First-principles data

Task: estimate the HSE06 result for Asᵢ in ordered GaSb₀.₇₅As₀.₂₅ [P-43m] (remark: further charges may be stable).
Answer: E(+/−) - E_VBM 0.37 eV and E_CBM - E(+/−) 0.10 eV

Q: What does r2SCAN with HSE06 band edges give for Bi(Ga) in zinc-blende gallium monoarsenide [F-43m] (remark: further charges may be stable)?
A: The photoluminescence linewidth at 300 K for recombination of a valence-band hole with the defect in charge state 0 is 0.24 eV.

Task: estimate the r2SCAN+rVV10 with HSE06 band edges result for Bi(Zn) in Ba-Zn-Bi compound Ba₂ZnBi₂ [Ibam].
Answer: E(+/−) - E_VBM 0.23 eV and E_CBM - E(+/−) 0.32 eV

Q: What does r2SCAN+rVV10 with HSE06 band edges give for Fe(Cd) in ordered Hg₀.₅Cd₀.₅Te [P-4m2] (growth conditions giving the lowest defect formation energy)?
A: The defect formation energy E^f for a mid-gap Fermi level is 0.39 eV.

Task: estimate the r2SCAN+rVV10 result for a self-trapped electron in Mg2HgSe3 [Cc] (remark: no self-trapped carrier was found).
Answer: self-trapping energy 0.00 eV

Q: What does r2SCAN with HSE06 band edges give for Co on Nd's site in NdB3O6 [C2/c] (in the growth that favours it most)?
A: The defect formation energy E^f for a mid-gap Fermi level is 1.14 eV.

Q: What does r2SCAN with HSE06 band edges give for S(N) in YSi₃N₅ [P2₁2₁2₁] (4a position (0.18, 0.7, 0.7), optimal growth conditions for forming this defect)?
A: The ΔEf(q = +1) with the Fermi energy at the VBM is -0.36 eV, the ΔEf(q = 0) with the Fermi energy at the VBM is 3.85 eV and the ΔEf(q = -1) with the Fermi energy at the VBM is 7.63 eV.

Q: What does r2SCAN give for β-hafnium oxyphosphate?
A: The E_f is -3.12 eV/atom.

Task: estimate the r2SCAN result for a (110)-oriented surface of Ir-Sn compound Ir₅Sn₇ [I4mm] (terminated by IrSn₃ over 2 Ir and, on the other side, terminated by 2 Ir over Sn).
Answer: surface energy γ̄ (mean of top and bottom surfaces) 1.48 J/m2 and azimuthally averaged mean surface stress (tensile > 0) 0.2 N/m

Task: estimate the r2SCAN+rVV10 result for the (100) surface of pyrite-type MnTe2 [Pa-3] (ending in half a plane of Mn over Te).
Answer: magnetic moment within the atomic spheres of the uppermost Mn atoms 3.68 Bohr magnetons

Task: estimate the r2SCAN+rVV10 with HSE06 band edges result for Cr on Ti's site in Ba2TiS4 [P21/m].
Answer: E(2+/+) - E_VBM 0.30 eV, E_CBM - E(2+/+) 3.00 eV, E(+/0) - E_VBM 0.85 eV, E_CBM - E(+/0) 2.45 eV, E(0/−) - E_VBM 2.32 eV and E_CBM - E(0/−) 0.98 eV

Task: estimate the r2SCAN+U result for a (110)-oriented surface of La₂NiO₄ (lanthanum nickel oxide) [Cmce] (terminated by a half-occupied layer of Ni over La, from the bulk band edges).
Answer: E_vac − E_CBM 0.72 eV